Q: What does DFT (PBEsol) give for InGa5As3Sb3 in Cm?
A: The unit-cell parameter a is 15.67 Å, the unit cell dimension b is 4.206 Å, the lattice parameter c is 10.01 Å, the density ρ is 5.509 g/cm3, the mean nearest-neighbour distance is 2.522 Å and the angle between the a and c axes of the conventional cell is 105.8 deg.

Task: estimate the DFT (PBEsol) result for Mn2AuZn in P4/mmm, tetragonal (-1% uniaxial strain along [110]).
Answer: unit-cell parameter a 3.146 Å, lattice parameter c 5.758 Å, density ρ 10.85 g/cm3, mean nearest-neighbour distance 2.621 Å, minimum first-shell distance around Mn 2.595 Å and maximum first-shell bond length around manganese 3.146 Å